DFT results

1. ramsdellite titania, chromium incorporated on the titanium sublattice, 1 out of 8: HSE06 energy of substitution 4.20 eV